| crystal | system | method | Ti-O WBO (bond to leaving group) | IAO charge on the central Ti atom [e] | partial charge on the leaving oxygen from intrinsic atomic orbital analysis [e] | Wiberg bond order of the Ti–F bond being formed |
|---|---|---|---|---|---|---|
| first transition state (TS1) for HF2⁻ attack on Ti(OH)3-OTi(OH)3 (a cluster representing TiO2) leading to Ti–O bond rupture in water | 3 further explicit waters, etchant at 1 mol/L, a path on which the metal first binds the new group; at this point: Ti-F forms | ωB97M-V/SMD//B3LYP-D4 | 1.06 | 1.48 | -0.77 | 0.08 |